## Bi₂InO₄F [C2/m], under biaxial strain of -1.6% in the (001) plane
r²SCAN results
maximum first-shell bond length around oxygen: 2.519 Å
relative change in the (001) interplanar spacing: 1.241 %

## MoTlOCl₄ [C2], uniaxial [001] strain of +2%
r2SCAN+rVV10 results
maximum first-shell bond length around oxygen: 1.697 Å
mean lateral strain ε_lat: -0.667 %

## C₄H₆N₄O₃S₂ [P-1], at p = 4 GPa
r2SCAN+D3(BJ) results
maximum first-shell bond length around oxygen: 1.434 Å
relative volume change: -14.20 %

## lanthanum zirconate (La₂Zr₂O₇) [C2/m], under biaxial strain of -1.5% in the (001) plane
HSE results
maximum first-shell bond length around oxygen: 2.043 Å
relative change in the (001) interplanar spacing: 1.995 %